{"compound": "NaAuZn2Sn", "space_group": "I4mm", "method": "SevenNet-l3i5 (machine-learned potential)", "volume [Å³/atom]": 21.7}
{"compound": "Au2In2Se3Te", "space_group": "C2", "method": "DFT-HSE06", "remark": "without LO-TO splitting", "highest zone-center phonon [cm-1]": 210}